Calculated properties

A C atom (bonded to 2 H, O and C; one of 4 alike) of intact adsorbed Hf(OEt)4 on amorphous SiO2 surface at a coverage of 4.1 OH per nm² (0.34 nm⁻² coverage) was studied in HSE06 ΔSCF on r2SCAN+rVV10 geometries (remark: its lab check passed, but had no case like this; one small patch, and a learned potential made the glass; the surface is metastable, as it has a lower form; at best metastable, as a reacted form is lower), where its core-level C 1s binding energy (from the vacuum level of the adsorbate-free surface, calibrated to one measured line) equals 291.89 eV.

A C atom (in a molecule with no bond to the surface; bonded to 3 H and C; one of 2 alike) of intact adsorbed SiMe3(NEt2) on amorphous Al2O3 surface at a coverage of 7.2 OH per nm² (0.90 nm⁻² coverage) was studied in PBEsol ΔSCF on r2SCAN+rVV10 geometries (remark: its lab check passed, but had no case like this; one small patch, and a learned potential made the glass; the surface is metastable, as it has a lower form), where its core-level C 1s binding energy (from the vacuum level of the adsorbate-free surface, calibrated to one measured line) equals 289.76 eV.

A C atom (bonded to 3 H and N; C-N 1.43 Å) of intact adsorbed Ta(NMe2)5 on bare m-ZrO2(-111) surface (0.75 nm⁻² coverage) was studied in r2SCAN ΔSCF on r2SCAN+rVV10 geometries (remark: its lab check passed, but had no case like this; partly dissociated, with a bond stretched by over 18%), where its core-level C 1s binding energy (from the vacuum level of the adsorbate-free surface, calibrated to one measured line) equals 290.76 eV.

Within HSE06 ΔSCF on r2SCAN+rVV10 geometries, a C atom (in C7H5CoO2; bonded to O and Co, and to N of the surface) of reacted CoCp(CO)2 (turned into C7H7CoNO2 (with NH2 from the slab, on Hf)) on aminated (001)-oriented monoclinic HfO2 with surface densities of 3.8 nm⁻² for bridging NH2 and 3.8 nm⁻² for bridging OH (0.95 nm⁻² coverage) (remark: its lab check passed, but had no case like this; the surface is metastable, as it has a lower form; other products may be lower; less sure, as electrons probably drifted into a level that the hole pulls down) is found to have a core-level C 1s binding energy (from the vacuum level of the adsorbate-free surface, calibrated to one measured line) of 291.77 eV.

A C atom (in C5H14NOSn; bonded to 3 H and N; one of 2 alike) of the adsorbed product of the step O-Sn(iPr)(NMe2)2* + H2O → O-Sn(iPr)(NMe2)(OH)* + HNMe2 (earlier: Sn(iPr)(NMe2)3 binds at O-H and loses NMe2 as HNMe2) on hydroxylated wurtzite ZnO(0001), with 5.6 bridging OH per nm² (coverage 0.92 per nm²) was studied in PBEsol ΔSCF on r2SCAN+rVV10 geometries (remark: its lab check passed, but had no case like this; the slab has an unscreened polarization field; the slab's own field lowers the top's lines by roughly 0.2 eV against the substrate's; the product may have lower forms), where its core-level C 1s binding energy (from the vacuum level of the adsorbate-free surface, calibrated to one measured line) equals 288.62 eV.

Within PBEsol ΔSCF on r2SCAN+rVV10 geometries, a C atom (bonded to 3 H and N; C-N 1.47 Å; one of 9 alike) of intact adsorbed Ta(NMe2)5 on pristine β-Si3N4(0001) (0.67 nm⁻² coverage) (remark: its lab check passed, but had no case like this; the surface is metastable, as it has a lower form; at best metastable, as a reacted form is lower) is found to have a core-level C 1s binding energy (from the vacuum level of the adsorbate-free surface, calibrated to one measured line) of 291.61 eV.

Within r2SCAN ΔSCF on r2SCAN+rVV10 geometries, a C atom (in C5H7O2; bonded to 3 H and C; one of 2 alike) of reacted acetylacetone (enol) (split into C5H7O2 (on Si) and H (on Si)) on clean Si(111)-(2×2) adatom–rest-atom surface (0.65 nm⁻² coverage) (remark: the real surface's full reconstruction is left out; other products may be lower; less sure, as electrons probably drifted into a level that the hole pulls down) is found to have a core-level C 1s binding energy (from the vacuum level of the adsorbate-free surface, calibrated to one measured line) of 290.19 eV.

Within HSE06 ΔSCF on r2SCAN+rVV10 geometries, a C atom (in CH3; bonded to 3 H, and to P of the surface) of reacted InMe3 (split into C2H6In (on In and P) and CH3 (on P)) on clean InP(110) surface (0.68 nm⁻² coverage) (remark: its lab check passed, but had no case like this; other products may be lower) is found to have a core-level C 1s binding energy (from the vacuum level of the adsorbate-free surface, calibrated to one measured line) of 289.56 eV.

A C atom (in CH3; bonded to 3 H, and to 3 Cu of the surface) of the adsorbed product of the step Pt(MeCp)Me3 → Pt(MeCp)Me2* + Me* on bare Cu(111) (coverage 1.14 per nm²) was studied in PBEsol ΔSCF on r2SCAN+rVV10 geometries (remark: its lab check passed, but had no case like this; the product may have lower forms), where its core-level C 1s binding energy (from the Fermi level, calibrated to one measured line) equals 283.89 eV.

Within HSE06 ΔSCF on r2SCAN+rVV10 geometries, a C atom (bonded to 3 H and Si; one of 3 alike) of intact adsorbed SiMe3(NMe2) on amorphous Ta2O5 surface at a coverage of 4.7 OH per nm² (0.79 nm⁻² coverage) (remark: its lab check passed, but had no case like this; one small patch, and a learned potential made the glass; the surface is metastable, as it has a lower form; at best metastable, as a reacted form is lower) is found to have a core-level C 1s binding energy (from the vacuum level of the adsorbate-free surface, calibrated to one measured line) of 288.78 eV.

A C atom (bonded to O and Co; one of 2 alike) of intact adsorbed dicobalt hexacarbonyl tert-butylacetylene on pristine iridium (111) substrate (0.63 nm⁻² coverage) was studied in PBEsol ΔSCF on r2SCAN+rVV10 geometries (remark: its lab check passed, but had no case like this; partly dissociated, with a bond stretched by over 18%; at best metastable, as a reacted form is lower), where its core-level C 1s binding energy (from the Fermi level, calibrated to one measured line) equals 285.80 eV.

A C atom (bonded to H and 2 C) of intact adsorbed hexafluoroacetylacetone (enol) on clean (100) surface of germanium with p(2×2) ordering of buckled dimers (0.78 nm⁻² coverage) was studied in HSE06 ΔSCF on r2SCAN+rVV10 geometries (remark: its lab check passed, but had no case like this), where its core-level C 1s binding energy (from the vacuum level of the adsorbate-free surface, calibrated to one measured line) equals 289.38 eV.

Within PBEsol ΔSCF on r2SCAN+rVV10 geometries, a C atom (in C2H5S; bonded to 3 H and C) of reacted EtSH (split into C2H5S (on C) and H (on C)) on bare diamond(100) with an (2×1) reconstruction of symmetric dimers (0.99 nm⁻² coverage) (remark: its lab check passed, but had no case like this; other products may be lower) is found to have a core-level C 1s binding energy (from the vacuum level of the adsorbate-free surface, calibrated to one measured line) of 290.34 eV and a core-level C 1s binding-energy shift (relative to the substrate's own line) of -0.72 eV.

Within PBEsol ΔSCF on r2SCAN+rVV10 geometries, a C atom (in C8H24N4Ta; bonded to 3 H and N; C-N 1.46 Å; one of 2 alike) of reacted Ta(NMe2)5 (split into C8H24N4Ta (on Al and N) and C2H6N (on Al)) on bare AlN(10-10) (coverage 0.59 per nm²) (remark: its lab check passed, but had no case like this; other products may be lower) is found to have a core-level C 1s binding energy (from the vacuum level of the adsorbate-free surface, calibrated to one measured line) of 292.05 eV.

Within r2SCAN ΔSCF on r2SCAN+rVV10 geometries, a C atom (bonded to 3 H and Si; one of 3 alike) of intact adsorbed SiMe3(NMe2) on bare TiO2 anatase (101) surface (0.86 nm⁻² coverage) (remark: its lab check passed, but had no case like this) is found to have a core-level C 1s binding energy (from the vacuum level of the adsorbate-free surface, calibrated to one measured line) of 289.82 eV.

A C atom (bonded to 3 H and Si; one of 5 alike) of intact adsorbed SiMe3(NHSiMe3) on bare Ta(110) (coverage 0.81 per nm²) was studied in RPBE ΔSCF on r2SCAN+rVV10 geometries (remark: its lab check passed, but had no case like this; the hole is probably overscreened in this small cell; a charge-transfer final state, so the main line may lie higher), where its core-level C 1s binding energy (from the Fermi level, calibrated to one measured line) equals 285.16 eV.

Within RPBE ΔSCF on r2SCAN+rVV10 geometries, a C atom (bonded to H, 2 C and Ru, and to Mo of the surface) of intact adsorbed Ru(EtCp)2 on pristine molybdenum (110) substrate (0.89 nm⁻² coverage) (remark: its lab check passed, but had no case like this; partly dissociated, with a bond stretched by over 18%) is found to have a core-level C 1s binding energy (from the Fermi level, calibrated to one measured line) of 284.25 eV.